First-principles data

Within DFT-PBE, intermetallic ZrPtGa (P-62c) is found to have a bulk modulus of 156 GPa.
Within DFT-r2SCAN, Ba2SrMoO6 (barium strontium molybdenum oxide) (P2_1/c) is found to have a bulk modulus of 112 GPa.
cubic cesium calcium bromide was studied in r2SCAN+rVV10, where its bulk modulus equals 24 GPa.
Within DFT-r2SCAN, V3Re5B4 (vanadium rhenium boride) (Amm2) is found to have a bulk modulus of 349 GPa.
Within DFT-r2SCAN, Lu3PS3 (Pm-3m) is found to have a bulk modulus of 87 GPa.
Within r2SCAN+rVV10, Cs4NiPdO4 (cesium nickel palladium oxide) (C2/m) is found to have a bulk modulus of 64 GPa.
TiVO4 (titanium vanadium oxide) (Pmn2_1) was studied in DFT-r2SCAN, where its bulk modulus equals 221 GPa.
CePtP (cerium platinum phosphide) (P6_3/mmc) was studied in DFT-r2SCAN, where its bulk modulus equals 115 GPa.
Within DFT-r2SCAN, NaGdHgO3 (sodium gadolinium mercury oxide) (P2_1/m) is found to have a bulk modulus of 50 GPa.
Within r2SCAN+rVV10, mercury(I) oxide (Hg2O) (P2_1/c) is found to have a bulk modulus of 39 GPa.
Within DFT-r2SCAN, HfBeSi (hafnium beryllium silicide) (P6_3/mmc) is found to have a bulk modulus of 153 GPa.
MnIn2SnP4 (I-4) was studied in DFT-r2SCAN, where its bulk modulus equals 66 GPa.